With HSE06-D3(BJ) on r²SCAN+rVV10 geometries, we obtain for an antiparallel bilayer of ZrSe2 in AbC CbA stacking (sites lettered from the bottom, anions in capitals) (remark: not checked against measurements; sensitive to the layer spacing, which this method didn't relax) a total energy relative to the AbC AcB stacking of 115.26 meV per unit cell.
Calculations on H trapped at a vacancy of Al in Ti2AlC (P63/mmc) (H next to 3 Ti) with r²SCAN+rVV10 on rescaled r²SCAN geometries (remark: not checked against measurements) yield a binding energy Eb between the vacancy and the H interstitial (zero-point vibrations omitted, positive if binding is favourable) of 0.74 eV and an Eb(H–vacancy) for interstitial H (positive = bound, incl. r²SCAN ZPE) of 0.78 eV.
Calculations on the product complex of the gas-phase ligand exchange Ni(CH2CHCH2)2 + SiH2Cl2 → Ni(CH2CHCH2)Cl + SiH2ClCH2CHCH2 (singlet) with ωB97X-D3(BJ) yield a distance between the Si and C atoms that become bonded in the reaction of 1.89 Å and a MBO of the Si–C bond that forms in the reaction of 1.01.
Calculations on a Si dangling bond with two Si back bonds and one O back bond near the Si(001)/Al2O3 interface after H addition (distance from interface 1 0.6 Å, within Si, upper (001) face adjoining Al2O3) with HISS (remark: one site in one model; a lower structure may be missing; the same calculation in HSE06 missed its lab check) yield a binding energy with respect to atomic H (positive = exothermic binding), q = 0 → 0 of 3.52 eV, a binding energy Eb with respect to a free H atom (EF at the Si VBM, Eb > 0 if bound) of 2.85 eV, an E_bind (isolated H atom reference, EF = EV + Eg/2 of Si, > 0 if bound) of 3.52 eV and an energy required to remove H as a free atom with EF at the bottom of the Si conduction band of 3.40 eV.
With B2GP-PLYP-D3(BJ)//ωB97X-D3(BJ), we obtain for the gas-phase dissociative electron attachment e⁻ + GeMe3(OiPr) → GeMe2(OiPr)⁻ + CH3 (remark: not checked against measurements) a thermodynamic energy threshold E_thr at 0 K of 1.83 eV.
Calculations on the reaction CH3C(CH3)O* → CH3C(CH2)O* + H* on Ru(0001) with harmonic transition-state theory on RPBE//rev-vdW-DF2 (remark: the reactant is unbound in this method, so this means little) yield a log10 of the forward rate coefficient in s⁻¹ at 200 °C of 10.0, a log10 of the forward rate coefficient in s⁻¹ at 300 °C of 10.5 and a log10 of the forward rate coefficient in s⁻¹ at 400 °C of 10.9.
With harmonic transition-state theory on RPBE//rev-vdW-DF2, we obtain for the dissociation of adsorbed CH3C(O)NCH2 into adsorbed CH3C(O)NCH and H on Rh(111) a log10 of the forward rate coefficient in s⁻¹ at 200 °C of 6.2, a log10 of the forward rate coefficient in s⁻¹ at 300 °C of 7.4, a log10 of the forward rate coefficient in s⁻¹ at 400 °C of 8.3, a log10 of the reverse rate constant in s⁻¹ at 300 °C, per site at unit coverages of 7.5 and a log10 of the reactive uptake coefficient per gas-surface collision at T = 300 °C of -2.7.
With r²SCAN on HSE06 geometries, we obtain for an O monovacancy in A-lanthanum sesquioxide (defect charge: -1, total spin: 1/2, site: O, coordination: 6 La, mean distance: 2.73 Å, approx. point group: C3v) (remark: this charge is never the stable one; the defect's images may have set the spin's place) a total net spin on lanthanum atoms of 0.55 electrons and a total net spin on oxygen atoms of 0.45 electrons.
Calculations on a self-supporting film (orientation (111), thickness 1.86 nm) of NiSi2 (nickel disilicide) (Fm-3m) (18-atomic-layer slab, both surfaces Si-terminated, unrelaxed spacing of 0.78 Å to the subsurface Ni layer, T = 300 K, transport along [1-21]) with RPBE on rescaled r²SCAN geometries (remark: not checked against measurements) yield a ballistic conductance per unit width of 13.2 G₀/nm, a Sharvin conductance per unit area of 0.541 ×10¹⁵ S/m², a ballistic conductance per unit area relative to bulk of 0.872 and an electrical conductivity normalized to the bulk value for the same constant relaxation time of 0.649.
With ωB97M-V/SMD//B3LYP-D4, we obtain for the first transition state in the aqueous cleavage of the Si-C bond of Si(OSiH3)3-CH3 (a cluster model of a low-k organosilicate) by HF2⁻ (3 further explicit waters, etchant at 1 mol/L, associative path; at this point: Si-F forms) a Wiberg bond index of the Si–C bond to the leaving group of 0.80, a q_IAO(central Si) of 1.79 e, an IAO charge on the leaving C of -0.91 e and a Si-F Wiberg bond order (forming bond) of 0.22.
With RPBE//r²SCAN+rVV10, we obtain for the etch step (*N)2SiF2 + HF(g) + MeOH(g) → (*N)SiF3 + *NH + CH3OH(g) (HF breaking the Si-N back bond, with MeOH as the proton's relay; once the site has reacted with 1 HF; the site also has a dative bond to *NH2) on NH2/NH-terminated β-Si3N4(0001) (6.0 NH2/nm², 6.0 NH/nm²) (lateral cell size: 1.50 nm²) (remark: not checked against measurements) a reaction energy from separated reactants to separated products of 0.36 eV and a reaction energy from separated reactants to adsorbed products of 0.29 eV.
With HISS, we obtain for Ag on Ga's site in wurtzite GaN (P63mc) (net spin 3 μB at charge +1 and 2 μB at charge 0) a mass-weighted structural difference ΔQ = (Σ mi ΔR_i²)^½ between charge states +1 and 0 of 1.36 amu^½ Å and a ΔR_max between charge states +1 and 0 of 0.06 Å.